First-principles data

DFT-r2SCAN run on (100)-oriented BaMgAg surface (#129), 4.7 Å slab (remark: doubtful: the cell may not be fully relaxed) finished: density of states N(E) averaged over approximately E_F ± 0.2 eV = 0.775 states/eV per atom
DFT-HSE06 run on (10-10)-oriented Hf3Ir2RhAl3 surface (#189), 6.2 Å slab finished: density of states N(E) averaged over approximately E_F ± 0.2 eV = 0.548 states/eV per atom
optB88-vdW run on (100)-oriented CaPd4In2 surface (#136), 3.9 Å slab (remark: doubtful) finished: density of states N(E) averaged over approximately E_F ± 0.2 eV = 0.458 states/eV per atom
DFT-r2SCAN run on (10-11)-oriented Ca4Pt3 surface (#166), 8.3 Å slab finished: density of states N(E) averaged over approximately E_F ± 0.2 eV = 0.546 states/eV per atom